DFT results

vdW-DF-cx gives a (100) slab of VO2(R) (13.7-Å-thick slab) (remark: doubtful: it includes the strain energy of another functional's geometry) a surface energy of 0.97 J/m2. DFT (PBEsol) gives the Ni_Pt defect in L12 TiPt3 (1-in-24 replacement) (remark: doubtful) a density of states within about 0.4 eV of the Fermi level of 0.547 states/eV per atom. rSCAN gives a (11-20) slab of ordered Ga0.5Al0.5As0.5Sb0.5 (No. 160) (6.3-Å-thick slab) (remark: doubtful: it includes the strain energy of another functional's geometry) a surface energy of 0.64 J/m2. DFT (PBEsol) gives TaAl (No. 123) a formation energy of -0.22 eV/atom. Experiment gives TaAl (phase not stated) a formation enthalpy of -19.2 kcal/mol (298 K). DFT (PBEsol) gives a (100) slab of ordered Hf0.8Zr0.2C (No. 12) (4.7-Å-thick slab) a mean distance to the nearest neighbour of 2.142 Å, a distance between the film's outermost nuclei of 3.393 Å and a shortest distance between two atoms of 2.125 Å. MACE-MPA-0 (machine-learned potential) gives a sheet of SnPtSe2S2 a formation energy of -0.37 eV/atom. PET-MAD-S 1.6 (machine-learned potential) predicts that TiWC (P3m1) has a bulk modulus of 242 GPa. r2SCAN+D3(BJ)-ATM gives a neutral P-on-Y antisite (site 3 of 3) in Y3Sc2InP6 (P3m1) (48-atom cell, from the pure elements) a formation energy of 5.31 eV.